Computed values

DFT (r2SCAN) predicts that neutral V(Pd) in Pd₃In [Pm3̄m] (Pd-rich) has a unrelaxed formation energy of 1.21 eV and a change of net moment of 0.0 μB.